formula, symmetry, functional, remark, calculated band gap [eV]
SmCuSb2, P4/nmm, r2SCAN, 4f levels left out, 0.00
cubic Tl₂ReBr₆, No. 225, r²SCAN+rVV10, -, 1.47
tetragonal BaSrHfO₄, No. 107, HSE06, -, 5.22
monoclinic Pd₂TeSe₂, No. 11, r2SCAN, -, 0.00
tetragonal Cu₄FeSe₄, No. 121, r2SCAN, -, 0.00
cubic NiInCr₄Se₈, No. 216, r2SCAN, -, 0.42
monoclinic SrCu₂(SeO₃)₂Cl₂, No. 4, HSE06, -, 3.58
orthorhombic EuUO₃, No. 62, HSE06, -, 2.09